First-principles data

* rhombohedral Al$_{3}$GaCuMgO$_{8}$ (R3m, rhombohedral): DFT (PBE) largest single-site spin moment (m$_{max}$) 0.601 Bohr magnetons
* orthorhombic CrNa$_{2}$SiO$_{5}$ (Pmmn, orthorhombic): r2SCAN meta-GGA largest single-site spin moment (m$_{max}$) 2.010 Bohr magnetons